r2SCAN, harmonic predicts that SrZn2O3 in Cmc21 has a lowest optical phonon at Γ (negative if imaginary) by r2SCAN of 80 cm⁻¹, a highest phonon at Γ without the LO shift by r2SCAN of 571 cm⁻¹, a lowest phonon among the waves that double the cell (negative if imaginary) by r2SCAN of 16 cm⁻¹, a most imaginary phonon (negative, or 0 if there is none) by r2SCAN of 0 cm⁻¹, a top of the phonon spectrum by r2SCAN of 579 cm⁻¹ and a mean phonon frequency by r2SCAN of 286 cm⁻¹.
r2SCAN, harmonic gives LuTa3O9 in P21/m a lowest optical phonon at Γ (negative if imaginary) by r2SCAN of -27 cm⁻¹, a highest phonon at Γ without the LO shift by r2SCAN of 960 cm⁻¹, a lowest phonon among the waves that double the cell (negative if imaginary) by r2SCAN of -28 cm⁻¹, a most imaginary phonon (negative, or 0 if there is none) by r2SCAN of -28 cm⁻¹ and a top of the phonon spectrum by r2SCAN of 965 cm⁻¹.
r2SCAN, harmonic predicts that HfAs in Fm-3m has a lowest optical phonon at Γ (negative if imaginary) by r2SCAN of 209 cm⁻¹, a highest phonon at Γ without the LO shift by r2SCAN of 209 cm⁻¹, a lowest phonon among the waves that double the cell (negative if imaginary) by r2SCAN of 40 cm⁻¹, a most imaginary phonon (negative, or 0 if there is none) by r2SCAN of 0 cm⁻¹, a top of the phonon spectrum by r2SCAN of 231 cm⁻¹ and a mean phonon frequency by r2SCAN of 141 cm⁻¹.
r2SCAN, harmonic gives TbAgOSe in P4/nmm (element: Ag) a lowest optical phonon at Γ (negative if imaginary) by r2SCAN of 29 cm⁻¹, a highest phonon at Γ without the LO shift by r2SCAN of 508 cm⁻¹, a lowest phonon among the waves that double the cell (negative if imaginary) by r2SCAN of -25 cm⁻¹, a most imaginary phonon (negative, or 0 if there is none) by r2SCAN of -25 cm⁻¹ and a top of the phonon spectrum by r2SCAN of 582 cm⁻¹.
r2SCAN, harmonic predicts that SrAlGe in P-6m2 has a lowest optical phonon at Γ (negative if imaginary) by r2SCAN of 56 cm⁻¹, a highest phonon at Γ without the LO shift by r2SCAN of 359 cm⁻¹, a lowest phonon among the waves that double the cell (negative if imaginary) by r2SCAN of 17 cm⁻¹ and a top of the phonon spectrum by r2SCAN of 360 cm⁻¹.
r2SCAN, harmonic gives EuIr4In2Ge4 in I-42m a lowest optical phonon at Γ (negative if imaginary) by r2SCAN of 64 cm⁻¹, a highest phonon at Γ without the LO shift by r2SCAN of 301 cm⁻¹, a lowest phonon among the waves that double the cell (negative if imaginary) by r2SCAN of 56 cm⁻¹, a most imaginary phonon (negative, or 0 if there is none) by r2SCAN of 0 cm⁻¹, a top of the phonon spectrum by r2SCAN of 314 cm⁻¹ and a mean phonon frequency by r2SCAN of 148 cm⁻¹.
r2SCAN, harmonic predicts that Sc6CN2 in C2/m (element: Sc) has a lowest optical phonon at Γ (negative if imaginary) by r2SCAN of 176 cm⁻¹, a highest phonon at Γ without the LO shift by r2SCAN of 543 cm⁻¹, a lowest phonon among the waves that double the cell (negative if imaginary) by r2SCAN of 67 cm⁻¹, a most imaginary phonon (negative, or 0 if there is none) by r2SCAN of 0 cm⁻¹, a top of the phonon spectrum by r2SCAN of 599 cm⁻¹ and a mean phonon frequency by r2SCAN of 306 cm⁻¹.
r2SCAN+rVV10, harmonic predicts that BiSb3Se6 in P21/m has a lowest optical phonon at Γ (negative if imaginary) by r2SCAN of 17 cm⁻¹, a highest phonon at Γ without the LO shift by r2SCAN of 225 cm⁻¹, a lowest phonon among the waves that double the cell (negative if imaginary) by r2SCAN of 11 cm⁻¹, a most imaginary phonon (negative, or 0 if there is none) by r2SCAN of 0 cm⁻¹, a highest phonon by r2SCAN with dispersion forces of 229 cm⁻¹ and a mean phonon frequency by r2SCAN of 113 cm⁻¹.
harmonic phonons (r2SCAN+rVV10, with PBEsol+U's Born charges) gives RbUO3 in Pm-3m a lowest optical phonon at Γ (negative if imaginary) by r2SCAN of 115 cm⁻¹, a highest phonon at Γ without the LO shift by r2SCAN of 414 cm⁻¹, a lowest phonon among the waves that double the cell (negative if imaginary) by r2SCAN of 78 cm⁻¹, a most imaginary phonon (negative, or 0 if there is none) by r2SCAN of 0 cm⁻¹, a top of the phonon spectrum by r2SCAN of 798 cm⁻¹ and a mean phonon frequency by r2SCAN of 246 cm⁻¹.
harmonic phonons (r2SCAN, with PBEsol+U's Born charges) gives Ti2Si2O7 in C2/m a lowest optical phonon at Γ (negative if imaginary) by r2SCAN of 122 cm⁻¹, a highest phonon at Γ without the LO shift by r2SCAN of 1185 cm⁻¹, a lowest phonon among the waves that double the cell (negative if imaginary) by r2SCAN of 84 cm⁻¹, a most imaginary phonon (negative, or 0 if there is none) by r2SCAN of 0 cm⁻¹, a top of the phonon spectrum by r2SCAN of 1250 cm⁻¹ and a mean phonon frequency by r2SCAN of 478 cm⁻¹.
r2SCAN+rVV10, harmonic gives CaNi3Zn2 in Cmmm a lowest optical phonon at Γ (negative if imaginary) by r2SCAN of 121 cm⁻¹, a highest phonon at Γ without the LO shift by r2SCAN of 294 cm⁻¹, a lowest phonon among the waves that double the cell (negative if imaginary) by r2SCAN of 56 cm⁻¹, a most imaginary phonon (negative, or 0 if there is none) by r2SCAN of 0 cm⁻¹, a top of the phonon spectrum by r2SCAN of 314 cm⁻¹ and a mean phonon frequency by r2SCAN of 175 cm⁻¹.
r2SCAN, harmonic gives Mg2SeS in P-4m2 a lowest optical phonon at Γ (negative if imaginary) by r2SCAN of 108 cm⁻¹, a highest phonon at Γ without the LO shift by r2SCAN of 332 cm⁻¹, a lowest phonon among the waves that double the cell (negative if imaginary) by r2SCAN of 61 cm⁻¹, a most imaginary phonon (negative, or 0 if there is none) by r2SCAN of 0 cm⁻¹, a top of the phonon spectrum by r2SCAN of 394 cm⁻¹ and a mean phonon frequency by r2SCAN of 219 cm⁻¹.
harmonic phonons (r2SCAN, with PBEsol+U's Born charges) gives LiLa2FeO6 in R-3 a lowest optical phonon at Γ (negative if imaginary) by r2SCAN of 55 cm⁻¹, a highest phonon at Γ without the LO shift by r2SCAN of 701 cm⁻¹, a lowest phonon among the waves that double the cell (negative if imaginary) by r2SCAN of 52 cm⁻¹, a most imaginary phonon (negative, or 0 if there is none) by r2SCAN of 0 cm⁻¹, a top of the phonon spectrum by r2SCAN of 704 cm⁻¹ and a mean phonon frequency by r2SCAN of 336 cm⁻¹.
r2SCAN, harmonic gives Sc2TiN2 in Immm a lowest optical phonon at Γ (negative if imaginary) by r2SCAN of 215 cm⁻¹, a highest phonon at Γ without the LO shift by r2SCAN of 560 cm⁻¹, a lowest phonon among the waves that double the cell (negative if imaginary) by r2SCAN of 110 cm⁻¹, a most imaginary phonon (negative, or 0 if there is none) by r2SCAN of 0 cm⁻¹, a top of the phonon spectrum by r2SCAN of 560 cm⁻¹ and a mean phonon frequency by r2SCAN of 342 cm⁻¹.